HSE06 run on ScTi2N2 (space group Immm), (010) surface, 6.2 Å film finished: density of states within about 0.2 eV of the Fermi level = 0.290 states/eV per atom
r2SCAN+SOC run on Hf6ZrC3N4 (space group C2/m) finished: density of states within about 0.4 eV of the Fermi level = 0.197 states/eV per atom
PBEsol run on Ta2NbRu (space group Fm-3m), (110) surface, 11.3 Å film finished: work function = 4.52 eV
SevenNet-l3i5 (machine-learned potential) run on Ga5As3Sb2 (space group I-4m2) finished: volume = 26.0 Å³/atom
r2SCAN run on ordered Zr0.4Ti0.6C (space group Immm) finished: density of states within about 0.4 eV of the Fermi level = 0.144 states/eV per atom
r2SCAN+SOC run on Ag2AsSe3 (space group Imm2), (0 1 0) slab, 12.0 Å slab finished: density of states within about 0.2 eV of the Fermi level = 0.390 states/eV per atom
TASK run on Cd4ZnSeTe4 (space group Cm), neutral Te vacancy (site 4 of 4), 30-atom cell finished: computed widest gap near the Fermi level = 1.513 eV, computed gap between filled and empty levels = 1.513 eV
r2SCAN run on Ti2Mo2C3 (space group P-1) finished: volume = 11.5 Å³/atom
rVV10 run on TiSn3S6Se2 (space group P-3m1), neutral titanium interstitial, 36-site supercell finished: largest shift of a host atom = 0.408 Å
r2SCAN run on Cs2RhF4Cl2 (space group I4/mmm), neutral cesium monovacancy, 36-atom cell, μ_i = μ_i(pure element) finished: formation energy = 5.61 eV
rMS-RPBEl run on VWAsP (space group Pmn2_1), (0 1 0) slab, 5.7 Å slab finished: density of states within about 0.2 eV of the Fermi level = 0.770 states/eV per atom
rVV10 run on ordered HfS1.5Se0.5 (space group Pm), sheet, N = 3 layers finished: electron affinity = 5.27 eV
r2SCAN run on wolframite-type zinc molybdate, antimony substitutional on molybdenum, 1-in-4 replacement finished: lattice constant a = 4.666 Å, lattice constant b = 5.711 Å, lattice constant c = 4.929 Å, mean distance from the doped site to its 4 nearest neighbours = 1.956 Å, change in volume per atom = 0.444 %
r2SCAN run on Ru4Rh3 (space group P63/m) finished: volume = 13.6 Å³/atom
EAM (force field) run on Zr4FeCu3 (space group P4/mmm) finished: shear modulus (Hill average) = 44.26 GPa, Young's modulus (Hill average) = 118.0 GPa, elastic constant C11 = 143.8 GPa, elastic constant C12 = 104.6 GPa, elastic constant C13 = 104.1 GPa, elastic constant C33 = 148.1 GPa
HSE06 run on 1T-ZrTe2 (space group P-3m1), Pb substituting for Zr, 25% Pb finished: density of states within about 0.4 eV of the Fermi level = 0.448 states/eV per atom
r2SCAN run on Pd2AgSn (space group P4/mmm), platinum substitutional on palladium (next to 8 Pd and 4 Sn), 1-in-16 replacement finished: substitution energy = 0.09 eV
PBEsol run on CrTiZrN3 (space group I4mm), (110) surface, 6.5 Å film finished: surface energy = 1.28 J/m2
HSE06 run on L12 Fe3Pt (space group Pm-3m), (3 1 1) slab, 5.5 Å slab finished: density of states within about 0.2 eV of the Fermi level = 0.266 states/eV per atom, spin polarisation near the Fermi level = -16.46 %, largest spin moment on one atom = 3.516 μB
PET-OMat-S (machine-learned potential) run on Pt5SSe4Te5 (space group P3m1), neutral Te vacancy (site 4 of 5), 45-atom cell, from the pure elements (remark: doubtful: it includes the strain energy of another functional's geometry) finished: formation energy = 1.15 eV
PBEsol run on Mn8N, (111) film, ~8 Å thick (remark: doubtful) finished: work function = 5.19 eV
HSE06 run on BaCuBiTe3 (space group P-1), Ti substituting for Bi, 1 in 6 (remark: doubtful: it includes the strain energy of another functional's geometry) finished: substitution energy = -1.67 eV
PET-OMat-S (machine-learned potential) run on Ti4N3 (space group I4/mmm), neutral titanium monovacancy (5-fold site), titanium-rich, 35 atoms/cell finished: formation energy = 4.08 eV
PBEsol run on SrCuMnGe2 (space group I-4m2) finished: density of states within about 0.2 eV of the Fermi level = 0.523 states/eV per atom, spin polarisation near the Fermi level = -3.45 %, shear modulus (Hill average) = 47.02 GPa, Young's modulus (Hill average) = 116.7 GPa, elastic constant C11 = 145.8 GPa, elastic constant C12 = 24.19 GPa